[hybrid DFT (HSE06)] Sc4HfTiO10 (space group Amm2) (remark: doubtful: it includes the strain energy of another functional's geometry): mixing enthalpy with respect to Cmcm Sc2TiO5 and Cmcm Sc2HfO5 = 2.059 meV/atom
[HISS] ordered Ga0.8Al0.2Sb (space group I-4m2): calculated VBM–CBM gap = 1.25 eV; vs expt.: Ga0.8Al0.2Sb (alloy, F-43m): band gap 0.94 eV (300 K, cast ingot, p-type 8.6e17 to 2.8e18 cm-3, optical)
[r²SCAN+SOC] Y3PTe2 (space group P-3m1): ΔE_f = -1.71 eV per atom
[hybrid DFT (HSE06)] AgGa3Al (space group P63mc), (10-10) surface, 7.7 Å film: DOS near E_F (about ±0.2 eV) = 0.277 states/eV per atom
[vdW-DF3-opt2] Ge2SnF8 (space group C2/m): calculated VBM–CBM gap = 3.31 eV
[DFT-LDA] RhSbSe4 (space group C2/m), sheet, 4 layers: electron affinity χ = 5.05 eV
[OFR2] Ti6N2O (space group P-31m), neutral titanium vacancy, periodic cell with 27 atoms: DOS near E_F (about ±0.4 eV) = 0.724 states/eV per atom
[PET-OMat-S (machine-learned potential)] BaPb4Se5 (space group Immm), (010) surface, 12.4 Å film: surface energy = 0.14 J m⁻²
[hybrid DFT (HSE06)] NiAl (nickel monoaluminide) (space group I41/amd), gold replacing nickel, on 1 of 18 sublattice sites: DOS near E_F (about ±0.4 eV) = 0.166 states/eV per atom
[rSCAN] Zr2Nb2WC5 (space group Cm): DOS near E_F (about ±0.4 eV) = 0.294 states/eV per atom
[LAK] SrGa4O7 (space group C2/c), phosphorus replacing oxygen (site 1 of 4), on 1 of 14 sublattice sites (remark: doubtful): total spin moment per cell = 0.500 μB, maximum local spin moment = 0.175 μB
[DFT-LDA] Sc3Ni2Ga(110) surface (space group P4/mmm), 11.2 Å thick layer: DOS near E_F (about ±0.2 eV) = 0.778 states/eV per atom